Calculations on Fe7Mn (Fm-3m) with DFT (PBEsol) (remark: doubtful) yield an electronic DOS in a window of about ±0.2 eV centered on the Fermi energy of 1.148 states/eV per atom, a spin polarisation in the vicinity of the Fermi level of -24.95 %, an isotropic shear modulus μ (Hill approximation) of 139.0 GPa, a Young's modulus E in the Hill approximation of 347.9 GPa, a second-order elastic constant C11 of 321.8 GPa and a second-order elastic constant C12 of 188.7 GPa.